Simulation summary

PBEsol+DMFT gives CoLi2O2S2Sr2 in #139 (-0.75% strain applied along the [001] axis) a maximum long-time d-shell magnetic moment in the paramagnetic phase of 2.801 μB and a maximum equal-time d-shell moment of 2.846 μB.
PBEsol+DMFT predicts that the vanadium iridium oxide VIrO4 in #65 (fixed RuIrO4 cell) has a maximum long-time d-shell magnetic moment in the paramagnetic phase of 1.920 μB and a maximum equal-time d-shell moment of 2.340 μB.
PBEsol+DMFT predicts that intermetallic Ca2RuZn3 in #166 has a maximum long-time d-shell magnetic moment in the paramagnetic phase of 0.078 μB, a maximum equal-time d-shell moment of 1.324 μB and a m*/m_band of 1.054.
PBEsol+DMFT predicts that the molybdenum vanadium telluride MoVTe4 in #187 (-3% strain applied along the [1-100] axis) has a maximum long-time d-shell magnetic moment in the paramagnetic phase of 0.777 μB, a maximum equal-time d-shell moment of 2.010 μB and a m*/m_band of 1.734.